compound, case, functional, remark, ²H quadrupolar coupling constant (C_Q) [MHz], EFG tensor asymmetry
amorphous InGaZnO4, "H atom (neighbours Ga at 1.58 Å (which has 3 O); nearest O at 2.75 and 2.78 Å) at an O vacancy holding one H (charge +1; as H on metal; the missing O was bonded to 1 In and 3 Ga; nearest metals Ga at 2.0 Å, Ga at 2.3 Å, Ga at 2.4 Å, In at 2.5 Å and Ga at 3.7 Å)", LAK on r²SCAN geometries, "such values missed their lab check, which had only other elements; a learned potential made the glass", 0.080, 0.07